Sn at the Al position in corundum (alumina) (charge state -1) was studied in HSE06, where its on-site spring constant k_min of tin in the most compliant direction equals 11.2 eV/Å², its intermediate principal value of the onsite force-constant tensor Φii of the tin atom equals 20.5 eV/Å² and its Sn self-force constant along the stiffest principal axis equals 20.5 eV/Å².